{"compound": "Ru2Ta3O10", "space_group": "P4_2/mnm, tetragonal", "system": "(110) surface plane", "method": "r²SCAN", "surface energy [J/m²]": 1.2}
{"compound": "Co2FeAl", "space_group": "P4/mmm, tetragonal", "system": "(111) surface plane", "method": "r²SCAN", "surface energy [J/m²]": 2.5}
{"compound": "Y3Ni2RhAs3", "space_group": "Cmcm", "system": "(001) surface, no spin", "method": "r²SCAN", "surface energy [J/m²]": 1.6}
{"compound": "HfCoAs", "space_group": "F-43m, cubic", "system": "(331) surface plane, spin polarization neglected", "method": "r²SCAN", "remark": "may be polar", "surface energy [J/m²]": 2.2}
{"compound": "c-Zr3N4", "space_group": "I-43d, cubic", "system": "(100) surface plane", "method": "r²SCAN", "remark": "may be polar", "surface energy [J/m²]": 2.0}
{"compound": "LiCrF6", "space_group": "Pna21", "system": "(211) surface", "method": "r2SCAN+U+rVV10", "remark": "perhaps lowered by a distortion", "surface energy [J/m²]": 0.3}
{"compound": "Nowotny–Juza LiZnN", "system": "(110) surface plane", "method": "r²SCAN", "surface energy [J/m²]": 1.2}
{"compound": "LiGdSi2N4", "space_group": "Pca2_1, orthorhombic", "system": "(101) surface plane", "method": "r²SCAN", "remark": "may be polar", "surface energy [J/m²]": 1.8}
{"compound": "SrLaGaTiO6", "space_group": "R3, rhombohedral", "system": "(2-1-13) surface plane", "method": "r²SCAN", "surface energy [J/m²]": 1.2}
{"compound": "RbScTe2", "space_group": "P6_3/mmc, hexagonal", "system": "(10-12) surface plane", "method": "r2SCAN+rVV10", "surface energy [J/m²]": 0.5}
{"compound": "ordered Ta1.5Nb0.5S3", "space_group": "P6_322, hexagonal", "system": "(10-13) surface plane", "method": "r2SCAN+rVV10", "remark": "may be polar", "surface energy [J/m²]": 1.7}
{"compound": "ordered GaSb0.2As0.8", "space_group": "P2_1, monoclinic", "system": "(101) surface plane", "method": "r2SCAN+rVV10", "surface energy [J/m²]": 0.7}